Calculated properties

formula	space group	system	functional	remark	result
NiAl5	-	(110) film, about 8 Å thick, with Co for the outermost Al	HSE06	-	computed band gap 0.0 eV
MgHfNiZn	#216	(110) facet, slab thickness = 6.7 Å	PBEsol	-	density of states within about 0.2 eV of the Fermi level 0.822 states/eV per atom
MgPb2S2Se	#164	(11-20) facet, slab thickness = 8.1 Å	r2SCAN+rVV10	-	ionization energy 5.1 eV
CaCuO2	#123	Bi incorporated on the Ca sublattice, 1 in every 8 substituted	PBEsol+DMFT	-	largest lasting moment of a d shell in the paramagnet 0.139 μB; largest instantaneous moment of a d shell 0.724 μB
PdAuIn2	Fm-3m	(110) surface, 4.7 Å film	r2SCAN+rVV10	doubtful	density of states within about 0.2 eV of the Fermi level 0.333 states/eV per atom
SrNbNO2	#108	(100) facet, slab thickness = 5.5 Å	r2SCAN	-	ionization energy 4.5 eV
Zr2Pd2Ag2InAl	#115	neutral antisite Al on the Zr sublattice (14-fold site), 32 atoms/cell	PBEsol	-	density of states within about 0.4 eV of the Fermi level 0.457 states/eV per atom
CuIn2	I41/acd	neutral Cu-on-In antisite (10-fold site), 24-atom cell, In-rich	PBEsol	-	formation energy 1.0 eV